First-principles data

When BaCoO$_{2}$Cl (space group Cmcm, no. 63) is calculated with r2SCAN+U shifted to the HSE06 gap, the onset of direct absorption at 1 per μm is 3.70 eV, the computed onset above band gap is 0.00 eV, the onset of direct absorption at 10 per μm is 4.95 eV, the direct absorption at 589 nm is 0.00 per μm and the efficiency of an ideal solar cell 0.5 μm thick by direct absorption is 0.5 %.

We ran r2SCAN shifted to the HSE06 gap on CuInSiS$_{4}$ (space group I$\bar{4}$, no. 82) and found that its onset of direct absorption at 1 per μm is 2.83 eV, its computed onset above band gap is 0.11 eV, its onset of direct absorption at 10 per μm is 3.30 eV, its direct absorption at 589 nm is 0.00 per μm and its efficiency of an ideal solar cell 0.5 μm thick by direct absorption is 6.2 %.

We ran r2SCAN+U shifted to the HSE06 gap on Co$_{3}$Fe$_{4}$(PO$_{4}$)$_{6}$ (space group P$\bar{1}$, no. 2) and found that its onset of direct absorption at 1 per μm is 3.16 eV, its computed onset above band gap is 0.41 eV, its onset of direct absorption at 10 per μm is 3.75 eV, its direct absorption at 589 nm is 0.00 per μm and its efficiency of an ideal solar cell 0.5 μm thick by direct absorption is 3.9 %.

When AgGaCr$_{2}$O$_{8}$ (space group P$\bar{3}$, no. 147) is calculated with r2SCAN shifted to the HSE06 gap, the onset of direct absorption at 1 per μm is 3.23 eV, the computed onset above band gap is 0.14 eV, the onset of direct absorption at 10 per μm is 3.32 eV, the direct absorption at 589 nm is 0.00 per μm and the efficiency of an ideal solar cell 0.5 μm thick by direct absorption is 2.6 %.

When Cs$_{3}$AuSe$_{2}$ (space group R$\bar{3}$c, no. 167) is calculated with r2SCAN+rVV10 shifted to the HSE06 gap, the onset of direct absorption at 1 per μm is 3.48 eV, the computed onset above band gap is 0.62 eV, the onset of direct absorption at 10 per μm is 3.81 eV, the direct absorption at 589 nm is 0.00 per μm and the efficiency of an ideal solar cell 0.5 μm thick by direct absorption is 1.5 %.

We ran r2SCAN shifted to the HSE06 gap on NaMg(SO4)F·2H2O (space group P21/m) and found that its onset of direct absorption at 1 per μm is 8.70 eV, its computed onset above band gap is 1.49 eV, its onset of direct absorption at 10 per μm is 9.32 eV, its direct absorption at 589 nm is 0.00 per μm and its efficiency of an ideal solar cell 0.5 μm thick by direct absorption is 0.0 %.

When Ba2CaF6 (space group Immm) is calculated with r2SCAN shifted to the HSE06 gap, the onset of direct absorption at 1 per μm is 8.93 eV, the computed onset above band gap is 0.27 eV, the onset of direct absorption at 10 per μm is 9.57 eV, the direct absorption at 589 nm is 0.00 per μm and the efficiency of an ideal solar cell 0.5 μm thick by direct absorption is 0.0 %.

When C7H6O4 (space group P-1) is calculated with r2SCAN+rVV10 shifted to the HSE06 gap, the onset of direct absorption at 1 per μm is 3.53 eV, the computed onset above band gap is 0.18 eV, the onset of direct absorption at 10 per μm is 3.64 eV, the direct absorption at 589 nm is 0.00 per μm and the efficiency of an ideal solar cell 0.5 μm thick by direct absorption is 1.2 %.

We ran r2SCAN+rVV10 shifted to the HSE06 gap on CsPb$_{3}$Cl$_{7}$ (space group C2/m, no. 12) and found that its onset of direct absorption at 1 per μm is 4.21 eV, its computed onset above band gap is 0.22 eV, its onset of direct absorption at 10 per μm is 4.36 eV, its direct absorption at 589 nm is 0.00 per μm and its efficiency of an ideal solar cell 0.5 μm thick by direct absorption is 0.0 %.

When C$_{12}$H$_{12}$Cl$_{3}$FN$_{4}$O$_{3}$S (space group P1, no. 1) is calculated with r2SCAN+rVV10 shifted to the HSE06 gap, the onset of direct absorption at 1 per μm is 4.40 eV, the computed onset above band gap is 0.05 eV, the onset of direct absorption at 10 per μm is 4.45 eV, the direct absorption at 589 nm is 0.00 per μm and the efficiency of an ideal solar cell 0.5 μm thick by direct absorption is 0.0 %.

We ran r2SCAN+U shifted to the HSE06 gap on Cd$_{2}$MnSbO$_{6}$ (space group C2/m, no. 12) and found that its onset of direct absorption at 1 per μm is 3.02 eV, its computed onset above band gap is 0.03 eV, its onset of direct absorption at 10 per μm is 3.69 eV, its direct absorption at 589 nm is 0.00 per μm and its efficiency of an ideal solar cell 0.5 μm thick by direct absorption is 3.4 %.

We ran r2SCAN+rVV10 shifted to the HSE06 gap on AgZrCl5 (space group C2/c) and found that its onset of direct absorption at 1 per μm is 3.94 eV, its computed onset above band gap is 0.23 eV, its onset of direct absorption at 10 per μm is 4.15 eV, its direct absorption at 589 nm is 0.00 per μm and its efficiency of an ideal solar cell 0.5 μm thick by direct absorption is 0.1 %.

When BaTm$_{2}$O$_{4}$ (space group Pnma, no. 62) is calculated with r2SCAN shifted to the HSE06 gap (remark: 4f levels left out), the onset of direct absorption at 1 per μm is 5.47 eV, the computed onset above band gap is 0.66 eV, the onset of direct absorption at 10 per μm is 6.67 eV, the direct absorption at 589 nm is 0.00 per μm and the efficiency of an ideal solar cell 0.5 μm thick by direct absorption is 0.0 %.

We ran r2SCAN shifted to the HSE06 gap on Ag2PdF4 (space group P21/c) and found that its onset of direct absorption at 1 per μm is 3.25 eV, its computed onset above band gap is 0.38 eV, its onset of direct absorption at 10 per μm is 3.95 eV, its direct absorption at 589 nm is 0.00 per μm and its efficiency of an ideal solar cell 0.5 μm thick by direct absorption is 2.4 %.

We ran r2SCAN+rVV10 shifted to the HSE06 gap on NaTlCl$_{3}$ (space group R3, no. 146) and found that its onset of direct absorption at 1 per μm is 2.89 eV, its computed onset above band gap is 0.10 eV, its onset of direct absorption at 10 per μm is 2.93 eV, its direct absorption at 589 nm is 0.00 per μm and its efficiency of an ideal solar cell 0.5 μm thick by direct absorption is 4.1 %.

When KLaMgS$_{3}$ (space group Pnma, no. 62) is calculated with r2SCAN+rVV10 shifted to the HSE06 gap, the onset of direct absorption at 1 per μm is 3.83 eV, the computed onset above band gap is 0.23 eV, the onset of direct absorption at 10 per μm is 4.26 eV, the direct absorption at 589 nm is 0.00 per μm and the efficiency of an ideal solar cell 0.5 μm thick by direct absorption is 0.2 %.